Formula; Symmetry; System; Method; Remark; Result
rhombohedral BiNiO3; No. 161; (0001)-plane biaxial strain: +0.5%; PET-OMAD-S (machine-learned potential); -; "strain energy 0.490 meV per atom; mean in-plane stress (negative in compression) 1.443 GPa"
AgCrS2; R3m; -0.75% uniaxial strain along [1-100]; SevenNet-0 (machine-learned potential); -; "strain energy 0.206 meV per atom; σ_uniaxial (tensile > 0) -0.475 GPa"
trigonal In3GaSe2S2; No. 156; +3% (0001) biaxial strain, out-of-plane dimension fixed; MACE-MPA-0+D3(BJ) (machine-learned potential); -; "strain energy 15.15 meV per atom; mean in-plane stress (negative in compression) 2.782 GPa"
orthorhombic-I HfO2; -; (001)-plane biaxial strain: -0.8%; CHGNet 0.3.0 (machine-learned potential); -; "strain energy 1.695 meV per atom; mean in-plane stress (negative in compression) -2.928 GPa"
NbP; I41md; -3% biaxial strain in the (110) plane; DFT (PBEsol); -; "strain energy 44.51 meV per atom; mean in-plane stress (negative in compression) -15.98 GPa"
tetragonal ThGeSe; No. 139; +2.4% [100] uniaxial strain, lateral dimensions fixed; PET-OMat-S (machine-learned potential); -; "strain energy 6.863 meV per atom; σ_uniaxial (tensile > 0) 3.664 GPa"
rhombohedral In3AlO6; No. 146; (11-20)-plane biaxial strain: +1%; MACE-MPA-0 (machine-learned potential); -; "strain energy 1.946 meV per atom; mean in-plane stress (negative in compression) 2.569 GPa"
monoclinic PtNiGeSi; No. 6; (100)-plane biaxial strain: +1%; DFT (PBEsol); doubtful; strain energy 2.085 meV per atom
tetragonal InGa4As2Sb3; No. 119; +2.4% (001) biaxial strain, out-of-plane dimension fixed; PET-OMAD-S+D3(BJ) (machine-learned potential); -; "strain energy 11.12 meV per atom; mean in-plane stress (negative in compression) 2.666 GPa"
Hf2TiNiSi4; Pm; +1.8% shear strain between [100] and [010]; PET-MAD-S 1.6 (machine-learned potential); -; "strain energy 1.492 meV per atom; τ 1.693 GPa"
tetragonal HfZrO4; No. 115; (100)-plane biaxial strain: -3%; r2SCAN meta-GGA; -; "strain energy 20.72 meV per atom; mean in-plane stress (negative in compression) -10.47 GPa"
hexagonal LaH2F; No. 191; uniaxially strained by +0.8% along [11-20]; DFT-LDA; -; "strain energy 0.362 meV per atom; σ_uniaxial (tensile > 0) 0.866 GPa"
monoclinic HfZr2TaSe8; No. 12; [001], [010] shear strain component = +2.4%; r2SCAN+D3(BJ); -; "strain energy 2.151 meV per atom; τ 1.190 GPa"
kotoite (Mg3B2O6); -; (010)-plane biaxial strain: -1.5%; PET-OMat-S (machine-learned potential); -; "strain energy 4.354 meV per atom; mean in-plane stress (negative in compression) -4.986 GPa"
Ti2TaW3; P3m1; +1.6% biaxial strain in the (0001) plane, other dimensions held; PET-OMat-S (machine-learned potential); -; "strain energy 10.99 meV per atom; mean in-plane stress (negative in compression) 6.430 GPa"
orthorhombic perovskite BaTiO3; -; (001)-plane biaxial strain: +3.6%; rigid-ion Morse (force field); doubtful; "strain energy 33.18 meV per atom; mean in-plane stress (negative in compression) 10.89 GPa"
trigonal HfTa2C2Si; No. 156; [0001], [1-100] shear strain component = +3%; PET-OMat-S (machine-learned potential); -; "strain energy 1.734 meV per atom; τ 1.730 GPa"
tetragonal AlPS4; No. 112; (001)-plane biaxial strain: +3%; PET-MAD-S 1.6+D3(BJ) (machine-learned potential); -; "strain energy 8.121 meV per atom; mean in-plane stress (negative in compression) 1.782 GPa"
K2Zn6O7; P42/mnm; -0.8% biaxial strain in the (001) plane; r2SCAN meta-GGA; -; "strain energy 0.711 meV per atom; mean in-plane stress (negative in compression) -1.043 GPa"
H2CdO2; -; 2D sheet, under an in-plane biaxial strain of +2%; DFT (PBEsol); -; "strain energy 2.957 meV per atom; average in-plane stress σ2D (+ tensile, − compressive) 1.301 N/m"
monoclinic In4Ga2P3Sb3; No. 8; +1.6% (001) biaxial strain, out-of-plane dimension fixed; DFT-LDA; -; "strain energy 5.700 meV per atom; mean in-plane stress (negative in compression) 2.019 GPa"
Sn2GeSiO8; I-4; -0.75% biaxial strain in the (100) plane; DFT (PBEsol); -; "strain energy 1.146 meV per atom; mean in-plane stress (negative in compression) -2.126 GPa"
trigonal InGa3SeS3; No. 156; uniaxially strained by -1% along [0001]; PBEsol+D3(BJ); -; "strain energy 0.501 meV per atom; σ_uniaxial (tensile > 0) -0.592 GPa"
zinc-blende InAs; No. 216; (110)-plane biaxial strain: +0.75%; GFN1-xTB (tight binding); -; "strain energy 0.680 meV per atom; mean in-plane stress (negative in compression) 0.530 GPa"
trigonal Al3As2Sb; No. 156; uniaxially strained by +1.5% along [0001]; DFT (PBEsol); -; "strain energy 1.912 meV per atom; σ_uniaxial (tensile > 0) 1.666 GPa"
Hg5SeTe4; Cm; +0.5% biaxial strain in the (001) plane; Stillinger-Weber (force field); -; "strain energy 0.273 meV per atom; mean in-plane stress (negative in compression) 0.277 GPa"
monoclinic CoPd2NiGe4; No. 6; +2% (001) biaxial strain, out-of-plane dimension fixed; MACE-MPA-0 (machine-learned potential); -; "strain energy 10.04 meV per atom; mean in-plane stress (negative in compression) 5.109 GPa"
orthorhombic Ga3AlSb4; No. 38; +2% [010] uniaxial strain, lateral dimensions fixed; DFT (PBE); -; "strain energy 3.034 meV per atom; σ_uniaxial (tensile > 0) 1.673 GPa"
4H-SiC; -; uniaxially strained by -2% along [11-20]; Tersoff (force field); -; "strain energy 5.883 meV per atom; σ_uniaxial (tensile > 0) -9.087 GPa"
cubic K2NaAlF6; No. 225; (111)-plane biaxial strain: -0.75%; DFT (PBE); -; "strain energy 0.670 meV per atom; mean in-plane stress (negative in compression) -0.656 GPa"
Cs6OCl4; R-3c; -1.6% uniaxial strain along [11-20]; DFT (PBEsol); -; "strain energy 0.520 meV per atom; σ_uniaxial (tensile > 0) -0.284 GPa"
tetragonal MnFe2Ni9; No. 123; +1% (001) biaxial strain, out-of-plane dimension fixed; MACE-MPA-0 (machine-learned potential); -; "strain energy 3.026 meV per atom; mean in-plane stress (negative in compression) 4.191 GPa"